Simulation summary

ScAl7N8 (Cm, monoclinic), Pd substitutional on Sc, ordered alloy / DD-RSH-CAM / nearest-neighbor Pd-N distance (charge state -3) 2.17 Å / off-center distance of the Pd dopant, charge state -3 0.51 Å